Q: What does HSE give for Ca2Pd6Ga (C2/m)?
A: The density of states within about 0.2 eV of the Fermi level is 0.242 states/eV per atom.